With DFT-r2SCAN, we obtain for the (100) surface of Hf3Si2 [P4/mbm, No. 127] (outermost layer half a plane of Hf, subsurface Si) a vacuum work function of 3.75 eV.

Calculations on the (10-11) surface of scandium monosulfide [P63/mmc, No. 194] (outermost layer half a plane of S, subsurface S and Sc) with DFT-r2SCAN yield a vacuum work function of 3.73 eV.